At the PET-MAD-S 1.6 (machine-learned potential) level, orthorhombic CsNa$_2$S$_3$ [Amm2, orthorhombic] shows an average volume per atom of 30 Å³/atom.

According to SevenNet-0 (machine-learned potential), L12 Zn$_3$Ti [Pm$\bar{3}$m, cubic] has a longitudinal acoustic velocity (polycrystalline average) of 4.511 km s⁻¹, a polycrystalline shear wave velocity of 1.875 km s⁻¹ and a Debye temperature (elastic) of 255.2 K.

At the LDA level, trigonal AlInNSb [P3m1, trigonal] (remark: without LO-TO splitting) shows a highest optical phonon frequency at Γ of 668 cm^-1.

At the PBE level, rhombohedral IrPd [R$\bar{3}$m, rhombohedral] shows an average DOS within approximately ±0.2 eV of the Fermi level of 1.289 states/eV per atom and a mean magnitude of the group velocity on the Fermi surface of 3.883 10⁵ m/s.